Calculated properties

When the reaction O-SiMe3* + H2O → O-H* + SiMe3(OH) (inhibitor's displacement; following O-H* + SiMe3(NMe2) → O-SiMe3* + HNMe2; the grafted Si is bonded to one O of the surface) on alpha-cristobalite SiO2 (101) surface, single silanol coverage 4.9 /nm² (surface supercell of 1.63 nm²) is calculated with transition-state theory on HSE06-D3(BJ)//r²SCAN+rVV10 (remark: not checked against measurements), the log10 of the rate constant in s⁻¹ from the adsorbed state at 300 °C is -3.8 and the log10 of the rate constant in s⁻¹ from the adsorbed state at 400 °C is -1.5.
When the reaction SiH3* → SiH2* + H* (decomposition of an adsorbed fragment; the group's H moves to a surface Si atom that is three or more bonds from its site, and its Si atom bonds to a surface Si atom that is two bonds from its site) at the two atoms of one dimer (Si-SiH3 and Si-H) on otherwise clean Si(001)-2x1 strained in plane by +1.5% (surface supercell of 2.44 nm²) is calculated with transition-state theory on r²SCAN+rVV10 (remark: this method missed its lab check on barriers; a bare dimer is flat rather than buckled in some state; a lower path may exist; a spin crossing wasn't calculated; on this stretched face a flat dimer may be lower), the lg(k/s⁻¹) at 400 °C is 6.5, the lg(k/s⁻¹) at 600 °C is 7.9, the lg(k/s⁻¹) at 800 °C is 8.8 and the lg(k/s⁻¹) at 1000 °C is 9.4.
When the reaction Si3H8(g) + H* → SiH3* + Si2H6(g) (exchange with a surface group; the molecule's Si atom gives one of its own H atoms to the leaving group, and takes the surface's) at a surface Si atom on H-covered Si(001)-2×1, with one Ge atom just under the site (2.36 nm² cell) is calculated with transition-state theory on r²SCAN+rVV10 (remark: not checked against measurements; a higher saddle may lie on the way; a lower path may exist), the log10 of the rate constant in s⁻¹ from the adsorbed state at 800 °C is 4.0 and the log10 of the rate constant in s⁻¹ from the adsorbed state at 1000 °C is 5.3.
When the reaction AlCl3(g) → AlCl2* + Cl* (dissociative adsorption) at two neighbouring atoms of a step's edge (bare C and bare C) on stepped 4H-SiC(0001) surface with bilayer steps, H-terminated except at the reaction site (surface supercell of 2.62 nm²) is calculated with transition-state theory on ωB97M-V//r²SCAN+rVV10 (remark: r2SCAN+rVV10 missed its lab check on barriers; a higher saddle may lie on the way; a spin crossing wasn't calculated; the saddle covers only a later part of the step), the log₁₀ of the first-order rate constant for crossing the barrier from the start of the path, in s⁻¹, at 1100 °C is 11.7, the log₁₀ of the first-order rate constant for crossing the barrier from the start of the path, in s⁻¹, at 1350 °C is 11.8 and the log₁₀ of the first-order rate constant for crossing the barrier from the start of the path, in s⁻¹, at 1600 °C is 11.9.
We ran transition-state theory on r²SCAN+rVV10 on the reaction N-H* + HfCl4 → N-HfCl3* + HCl (first ligand exchange) on aminated monoclinic HfO2(001), with 3.8 bridging NH2 and 3.8 bridging OH per nm² (1.06 nm² cell) (remark: this method missed its lab check on barriers; other bonds change too; the products lie above the transition state) and found that its log10 of the rate constant in s⁻¹ from the adsorbed state at 100 °C is -10.8, its log10 of the rate constant in s⁻¹ from the adsorbed state at 200 °C is -5.8, its log10 of the rate constant in s⁻¹ from the adsorbed state at 300 °C is -2.5 and its log10 of the rate constant in s⁻¹ from the adsorbed state at 400 °C is -0.2.
When the reaction Sn (second layer) + Si (top layer) → Sn (top layer) + Si (second layer) (direct exchange between the top two layers; the two bonded atoms swap places directly, with no adatom or vacancy to help) on H/Si(001)-(2×1) (surface supercell of 2.36 nm²) is calculated with transition-state theory on r²SCAN+rVV10 (remark: not checked against measurements), the lg(k/s⁻¹) at 400 °C is -8.9, the lg(k/s⁻¹) at 600 °C is -3.7, the lg(k/s⁻¹) at 800 °C is -0.3 and the lg(k/s⁻¹) at 1000 °C is 1.9.
When the reaction N-H* + AlEt3 → N-AlEt2* + C2H6 (first ligand exchange) on β-Si3N4(0001) surface with 6.0 NH2/nm² and 6.0 NH/nm² (surface supercell of 1.50 nm²) is calculated with transition-state theory on RPBE//r²SCAN+rVV10 (remark: r2SCAN+rVV10 missed its lab check on barriers), the log10 of the rate constant in s⁻¹ from the adsorbed state at 100 °C is -2.2, the log10 of the rate constant in s⁻¹ from the adsorbed state at 200 °C is 1.0, the log10 of the rate constant in s⁻¹ from the adsorbed state at 300 °C is 3.0 and the log10 of the rate constant in s⁻¹ from the adsorbed state at 400 °C is 4.4.